Computed values

r²SCAN gives Y2TiPt9 (P4/mmm) a DOS(EF) (with SOC) of 0.63 per eV per atom and a binding energy per atom relative to free atoms (SOC included) of 5.91 eV/atom. r²SCAN predicts that cubic Ba3CaAu (#221) has a heat of formation of -0.30 eV/atom. HSE gives Cs2RbHg2Br7 (I4/mmm) a calculated band gap Eg of 0.75 eV. r²SCAN predicts that hexagonal Ti4GaSnN2 (#187) has a reflectivity (450 nm) of 50 %, a reflectivity (550 nm) of 54 %, a reflectivity (633 nm) of 54 % and a reflectivity (650 nm) of 53 %. r²SCAN predicts that tetragonal Y5InGe2 (#140) has a volume scaling exponent of the magnetic moment of -0.80 and a modulus of hydrostatic compression of 62.3 GPa. r2SCAN+rVV10 gives rhombohedral TlH3Cl6 (#160) an ab-plane hole mass of 5.5 m0 and a hole effective mass along the c axis of 4.4 m0. r²SCAN predicts that rhombohedral Ba3Lu4O9 (#155) has an electron effective mass in the ab plane of 1.9 m0 and a me* along c of 0.93 m0. r²SCAN gives tetragonal TaAuAl2 (#123) an imaginary dielectric function ε2 (interband only) at 3 eV of 14 and an imaginary dielectric function ε2 (interband only) at 5 eV of 13.